Computed values

We ran HSE06 (partly with r²SCAN force constants) + T-matrix and Boltzmann transport on W on Ga's site in ZnInGaO4 in R3m (ordered model, charge +3, no free-carrier scattering, 1e20 defects/cm³) (remark: the same calculation in r2SCAN missed its lab check on dopants that give free carriers; the real, disordered material conducts heat much less well) and found that its mode-averaged phonon scattering rate at 1.5 THz due solely to defect-induced mass disorder is 1.9 ns⁻¹.
We ran HSE06 (partly with r²SCAN force constants) + T-matrix and Boltzmann transport on erbium incorporated on the indium sublattice in bixbyite indium oxide (1 × 10²⁰ cm⁻³ defects in the +2 charge state on C2 indium sites, excluding phonon scattering by free carriers) (remark: the same calculation in r2SCAN missed its lab check on dopants that give free carriers) and found that its mode-averaged phonon scattering rate at 0.5 THz due solely to defect-induced mass disorder is 0.0031 ns⁻¹, its mode-averaged phonon scattering rate at 1 THz due solely to defect-induced mass disorder is 0.053 ns⁻¹, its mode-averaged phonon scattering rate at 1.5 THz due solely to defect-induced mass disorder is 0.32 ns⁻¹, its mode-averaged phonon scattering rate at 2 THz due solely to defect-induced mass disorder is 1.4 ns⁻¹, its mode-averaged phonon scattering rate at 3 THz due solely to defect-induced mass disorder is 12 ns⁻¹ and its mode-averaged phonon scattering rate at 4 THz due solely to defect-induced mass disorder is 17 ns⁻¹.